Computed values

crystal; symmetry; case; theory; remark; surface energy σ [J/m²]
Cu2 Mg1 Zn4; R-3m, rhombohedral; (10-11) surface plane, 10.8 Å film; MACE-MPA-0 (machine-learned potential); doubtful: the cells may differ in a second way, such as a distortion that only some of them made, so their differences needn't come from the stated change; 0.81
ordered Cd0.25Zn0.75Se0.75Te0.25; P3m1, trigonal; (11-20) surface plane, 4.1 Å film; HISS; doubtful: it includes the strain energy of another functional's geometry; 0.19